Computed values

At the N12 level, TlKRb₂Br₄ (P2/m) (in the Rb₂KTlI₄ lattice) shows a lowest ω_opt(Γ) (< 0 if imaginary) of -36.49 cm^-1.